We ran HSE06-D3(BJ)//r2SCAN+rVV10 on the etch step (*Ge)(*GeF)2GeF + MeOH(g) → (*Ge)(*GeF)2Ge(OCH3) + HF(g) (MeOH replacing F) on Ge(110) with one F on each top Ge atom (surface area of 1.36 nm² per cell) (remark: r2SCAN+rVV10 missed its lab check on barriers) and found that its activation energy from the adsorbed state is 0.65 eV, its TS energy relative to separated reactants is 0.00 eV, its E_TS − E_intermediate for the reverse step is 0.39 eV and its overall activation barrier including product desorption (maximum energy increase from any state to a subsequent one) is 0.65 eV.
When the ligand transfer F* + SiCl4 → Cl* + SiFCl3, which hands Cl to a top In atom (originally bonded to 3 O and 3 F) on fluorinated (111) facet of bixbyite In2O3 carrying 3.4 F per square nanometre (surface area of 1.78 nm² per cell) is calculated with r2SCAN+rVV10 (remark: this method missed its lab check on barriers; the reagent may bind far more strongly at the surface's O), the activation energy from the adsorbed state is 0.76 eV and the overall activation barrier including product desorption (maximum energy increase from any state to a subsequent one) is 0.76 eV.
When the etch step *GaCl + HCl(g) → *GaCl-Cl + H (on 1 P), where Cl is shared with Ga (HCl splitting its H-Cl bond; once the site has reacted with 1 HCl) on bare (110) facet of GaP (surface area of 1.25 nm² per cell) is calculated with RPBE//r2SCAN+rVV10 (remark: not checked against measurements; a higher saddle may lie on the way; the saddle covers only a later part of the step), the activation energy from the initial state is 0.88 eV and the TS energy relative to separated reactants is -0.11 eV.
When the ligand transfer O* + PF5 → O-PF4* + F*, which hands F to a top Si atom (originally bonded to 4 O) on a-SiO2, 1.4 free OH per square nanometre (surface area of 1.45 nm² per cell) is calculated with rev-vdW-DF2//r2SCAN+rVV10 (remark: not checked against measurements; one patch of a glass that a learned potential made; the site is in a strained three-membered ring; the surface is metastable, as it has a lower form), the activation energy from the adsorbed state is 0.43 eV, the TS energy relative to separated reactants is -0.01 eV and the overall barrier (largest rise from any state to a later one) is 0.43 eV.
When the etch step CF3I(g) → CF3 (on 1 O and 2 Sr) + I (on 2 Sr), with the surface's Ti-O, Sr-O and Sr-O parted (CF3I breaking its C-I bond) on clean SrO-terminated (001) surface of tetragonal SrTiO3 (surface area of 1.21 nm² per cell) is calculated with r2SCAN+rVV10 (remark: not checked against measurements), the activation energy from the adsorbed state is 1.70 eV, the TS energy relative to separated reactants is 0.75 eV and the reverse activation barrier, E_a,rev is 4.43 eV.
When the reaction Ga(CH3)3(g) → Ga(CH3)2* + CH3* (dissociative adsorption) at neighbouring atoms of two dimers in one row (bare Si and bare Si) on otherwise H-covered Si(001)-2×1 (2.36 nm² cell) is calculated with r2SCAN+rVV10 (remark: this method missed its lab check on barriers; no saddle was found; the barrier from the intact adsorbed state is unknown), the activation energy from the start of the reaction path is 0.00 eV.
We ran r2SCAN+rVV10 on the ligand transfer F* + Sn(acac)2 → acac* + SnF(acac), which hands acac to a top Y atom (originally bonded to 8 F) on (010) YF3 surface (surface area of 1.66 nm² per cell) (remark: this method missed its lab check on barriers; a lower path may exist) and found that its barrier height above an intermediate is 0.43 eV, its TS energy relative to separated reactants is -1.03 eV and its energy barrier of the back reaction from the adsorbed products is 0.48 eV.
We ran ωB97M-V//r2SCAN+rVV10 on the reaction NH3(g) + CH3* → NH2* + CH4(g) (exchange with a surface group; the molecule's H atom bonds to the surface group's C atom, and the rest of the molecule stays on the surface) at a surface B atom next to N on otherwise bare GaN(10-10) (with an H-terminated N neighbour, 1.32 nm² supercell) (remark: not checked against measurements) and found that its activation energy from the adsorbed state is 2.07 eV, its transition state energy with respect to the isolated reactants is 0.42 eV and its reverse barrier height with respect to the products in their adsorbed state is 1.47 eV.
We ran r2SCAN+rVV10 on the etch step PF3(g) → F (on 1 Si) + PF2 (on 1 C) (PF3 breaking its P-F bond) on clean 4H-SiC(11-20) (surface area of 1.07 nm² per cell) (remark: not checked against measurements; no saddle was found; the barrier from the intact adsorbed state is unknown) and found that its activation energy from the initial state is 0.00 eV.
When the ligand transfer F* + Al(CH3)3 → CH3* + AlF(CH3)2, which hands CH3 to a top Sc atom (originally bonded to 6 F) on hexacoordinate site on the (100) face of ScF3 (surface area of 1.62 nm² per cell) is calculated with HSE06-D3(BJ)//r2SCAN+rVV10 (remark: r2SCAN+rVV10 missed its lab check on barriers; a higher saddle may lie on the way; a lower path may exist), the activation energy from the adsorbed state is 0.60 eV, the TS energy relative to separated reactants is -1.20 eV, the energy barrier of the back reaction from the adsorbed products is 0.66 eV and the overall activation barrier including product desorption (maximum energy increase from any state to a subsequent one) is 2.36 eV.
When the ligand transfer F* + SnCl2 → Cl* + SnFCl, which hands Cl to a top Hf atom (originally bonded to 5 F and 3 O) on fluorinated (-111) surface of monoclinic HfO2 with 18.3 F atoms per nm² (surface area of 1.31 nm² per cell) is calculated with r2SCAN+rVV10 (remark: this method missed its lab check on barriers; a lower path may exist; the barrier may be largely the molecule's release from another site; the products lie above the transition state; the saddle covers only part of the step; the starting site has a lower form; the surface is metastable, as it has a lower form), the activation energy from the adsorbed state is 0.91 eV and the TS energy relative to separated reactants is -0.23 eV.
When the ligand transfer F* + Zn(acac)2 → acac* + ZnF(acac), which hands acac to a top Li atom (originally bonded to 5 F) on (100) LiF surface (surface area of 1.18 nm² per cell) is calculated with rev-vdW-DF2//r2SCAN+rVV10 (remark: r2SCAN+rVV10 missed its lab check on barriers; a higher saddle may lie on the way; crowded by its periodic images; no saddle was found; the ligand ends on another atom), the activation energy from the adsorbed state is 2.31 eV and the overall activation barrier including product desorption (maximum energy increase from any state to a subsequent one) is 2.31 eV.
We ran r2SCAN on r2SCAN+rVV10 geometries on the reaction B-O + CH3OH → B-OCH3 + H-O of one molecule with one B-O bond in borophosphosilicate glass (Si28B6P4O75, B:P:Si = 3:2:14) (for one 1.35 Å bond taken as typical, with O (linking 1 B and 1 Si at 149°) displaced from the attacked B (3-fold coordinated by O)) (remark: barely checked against measurements; the glass is a bond-switching model; probably about 0.2 eV too low, to judge by coupled cluster on molecules; the attacked bond doesn't fully break) and found that its energy barrier relative to the most stable pre-reaction complex at the bond is 1.25 eV.
We ran r2SCAN+rVV10 on the ligand transfer F* + SiCl4 → Cl* + SiFCl3, which hands Cl to the added Ga atom (originally bonded to 6 F) on GaF3(01-12) + 1 GaF3 unit (surface area of 2.01 nm² per cell) (remark: this method missed its lab check on barriers; the barrier may be largely the molecule's release from another site) and found that its activation energy from the adsorbed state is 0.76 eV, its TS energy relative to separated reactants is 0.04 eV and its energy barrier of the back reaction from the adsorbed products is 0.33 eV.
We ran ωB97M-V//r2SCAN+rVV10 with a CCSD(T) cluster correction on the etch step (*N)2(*NH)SiF + HF(g) + HF(g) → (*N)2SiF2···*NH2 + HF(g) (HF adding across the Si-N back bond (to *NH), with a second HF as the proton's relay) on (0001) surface of β-Si3N4 with 6.0 NH2 nm⁻² and 6.0 NH nm⁻² (surface area of 1.50 nm² per cell) (remark: r2SCAN+rVV10 missed its lab check on barriers; a higher saddle may lie on the way) and found that its activation energy from the adsorbed state is 1.16 eV, its TS energy relative to separated reactants is -0.20 eV, its energy barrier of the back reaction from the adsorbed products is 0.17 eV and its overall activation barrier including product desorption (maximum energy increase from any state to a subsequent one) is 1.64 eV.
When the etch step SF4(g) → 2 F (each on 1 In) + SF2 (on 1 P) (SF4 breaking its S-F bond) on bare (110) facet of InP (surface area of 1.47 nm² per cell) is calculated with rev-vdW-DF2//r2SCAN+rVV10 (remark: not checked against measurements; the saddle may be that of another motion), the activation energy from the initial state is 0.07 eV, the TS energy relative to separated reactants is -0.68 eV and the reverse activation barrier, E_a,rev is 0.90 eV.
We ran r2SCAN on r2SCAN+rVV10 geometries on the reaction Si-O + NH3 → Si-NH2 + H-O of one molecule with one Si-O bond in CaMgSi2O6 in non-crystalline form (for a representative 1.68 Å bond between the Si under attack (bound to 4 O) and the leaving-group O (bound to 2 Si and 1 Ca, at 89° and 124° to the bond)) (remark: barely checked against measurements; a learned potential made the glass; other bonds change too; probably about 0.2 eV too low, to judge by coupled cluster on molecules; the search is unsure in glasses with a metal; the highest of 2 saddles; includes the molecule's move from another atom, where it may react more easily) and found that its energy barrier relative to the most stable pre-reaction complex at the bond is 0.57 eV.
When the reaction O-H* + Zr(OtBu)4 → O-Zr(OtBu)3* + tBuOH (first ligand exchange) on hydroxylated m-ZrO2(-111) slab carrying 4.5 bridging OH groups per square nanometre (in-plane supercell area of 1.33 nm²) is calculated with RPBE//r2SCAN+rVV10 (remark: r2SCAN+rVV10 missed its lab check on barriers), the activation energy from the adsorbed state is 0.63 eV, the E_TS relative to the separated reactants is 2.43 eV and the back-reaction barrier from the surface-bound products is 0.02 eV.
When the reaction N-GaCl2* + NH3 → N-GaCl(NH2)* + HCl (co-reactant's ligand exchange; following N-H* + GaCl3 → N-GaCl2* + HCl; the grafted Ga is bonded to one N and one NH2 of the surface) on (10-10) surface of GaN with one NH2 group on each outermost gallium atom and one hydrogen atom on each outermost nitrogen atom (in-plane supercell area of 0.99 nm²) is calculated with r2SCAN+rVV10 (remark: this method missed its lab check on barriers; a higher saddle may lie on the way), the activation energy from the adsorbed state is 0.72 eV, the E_TS relative to the separated reactants is 0.24 eV, the back-reaction barrier from the surface-bound products is 0.77 eV and the overall E_a (max. rise from any state to a later state, incl. desorption) is 1.60 eV.
When the reaction O-H* + ZnMe2 → O-ZnMe* + CH4 (first ligand exchange) on hydroxylated rutile SnO2(110), with 4.7 terminal OH and 4.7 bridging OH per nm² (1.29 nm² cell) is calculated with RPBE//r2SCAN+rVV10 (remark: r2SCAN+rVV10 missed its lab check on barriers; sensitive to the slab's thickness), the activation energy from the adsorbed state is 0.51 eV, the transition state energy with respect to the isolated reactants is 0.85 eV, the reverse barrier height with respect to the products in their adsorbed state is 1.70 eV and the effective energy barrier including the desorption step (largest climb from any state to any later state) is 0.85 eV.
When the reaction As(CH3)3(g) → As(CH3)2* + CH3* (dissociative adsorption; As(CH3)2 goes to the As atom and CH3 to the Al atom) at two bonded surface atoms (bare Al and bare As) on clean (110) surface of AlAs (in-plane supercell area of 1.36 nm²) is calculated with HSE06-D3(BJ)//r2SCAN+rVV10 (remark: r2SCAN+rVV10 missed its lab check on barriers), the activation energy from the adsorbed state is 2.22 eV, the E_TS relative to the separated reactants is 0.62 eV and the activation energy of the backward reaction is 2.03 eV.
When the ligand transfer F* + B(CH3)3 → CH3* + BF(CH3)2, which hands CH3 to the added Zr atom (originally bonded to 6 F) on β-phase ZrF4(100) with a single added ZrF4 unit (surface area of 1.54 nm² per cell) is calculated with rev-vdW-DF2//r2SCAN+rVV10 (remark: r2SCAN+rVV10 missed its lab check on barriers; a lower path may exist), the activation energy from the adsorbed state is 0.59 eV, the TS energy relative to separated reactants is 0.38 eV, the energy barrier of the back reaction from the adsorbed products is 0.04 eV and the overall activation barrier including product desorption (maximum energy increase from any state to a subsequent one) is 1.08 eV.
We ran r2SCAN+rVV10 on the reaction F* + H* → HF(g) (recombinative desorption) at facing atoms of two dimer rows (Ge-F and Sn-H) on otherwise clean Ge(001)-2×1 (2.56 nm² cell) (remark: this method missed its lab check on barriers) and found that its E_a is 1.45 eV and its reverse barrier height with respect to the products in their adsorbed state is 0.80 eV.
We ran rev-vdW-DF2//r2SCAN+rVV10 on the reaction Cl* + H* → HCl(g) (recombinative desorption) at two top atoms that face each other across a trough (Al-Cl and N-H) on AlN(10-10), otherwise clean (in-plane supercell area of 1.23 nm²) (remark: r2SCAN+rVV10 missed its lab check on barriers; no saddle was found) and found that its E_a is 3.08 eV.